Computed values

crystal & space group & system & functional & remark & result \\
\hline
Ru2PtNi & No. 156 & -1% biaxial strain in the (0001) plane & optB88-vdW & doubtful: the average over energy may be far from the value at the Fermi level itself, and can even change the other way & average DOS within approximately ±0.2 eV of the Fermi level 1.354 states/eV per atom \\
rock-salt tin antimonide & - & -1% uniaxial strain along [111] & r2SCAN meta-GGA & doubtful: the k-mesh, or the interpolation on it, may be too coarse & average DOS within approximately ±0.2 eV of the Fermi level 0.404 states/eV per atom; ⟨vF⟩ 14.05 10⁵ m/s \\